Simulation summary

Compound & Space group & Theory & Remark & Bulk modulus [GPa] & measured \\
\hline
zinc-blende GaN & - & rev-vdW-DF2 & - & 173 & GaN (hexagonal, P63mc): bulk modulus 188 GPa \\
orthorhombic Nb$_{2}$O$_{5}$ & Pbam & MACE-MPA-0 (machine-learned potential) & - & 37 & - \\
tetragonal AlScN$_{2}$ & P4/mmm & r²SCAN & - & 232 & - \\
tetragonal WGeSi & I4mm & PBEsol & - & 212 & - \\
orthorhombic NiFeGe$_{2}$ & Pmn2$_{1}$ & PET-OMat-S (machine-learned potential) & - & 138 & - \\
monoclinic SnGe$_{2}$Si$_{21}$ & Cm & PET-OMat-S (machine-learned potential) & - & 79 & - \\
rhombohedral PtRbCsCl$_{3}$Br$_{3}$ & R3m & PET-OMAD-S (machine-learned potential) & - & 10 & - \\
orthorhombic NbTaTi$_{2}$O$_{8}$ & Immm & MACE-MPA-0 (machine-learned potential) & - & 196 & - \\
rhombohedral Cd$_{8}$Se$_{4}$TeS$_{3}$ & R3m & PET-OMAD-S (machine-learned potential) & - & 53 & - \\
InSc2AlO6 & R3 & MACE-MPA-0 (machine-learned potential) & - & 168 & - \\
Bi3TeSe2 & P3m1 & GFN1-xTB (tight binding) & - & 66 & - \\
monoclinic PbSnPCl & P2/m & PET-OMAD-S (machine-learned potential) & - & 46 & - \\
MnFeNi2 & I-4m2 & PET-OMat-S (machine-learned potential) & not the ground state & 52 & - \\
Sc2AlRu & P4/mmm & r²SCAN & - & 116 & - \\
orthorhombic NbTaP$_{2}$ & Pmm2 & MACE-MPA-0 (machine-learned potential) & - & 211 & - \\
monoclinic SnGa$_{4}$O$_{8}$ & C2/m & PBEsol & - & 154 & - \\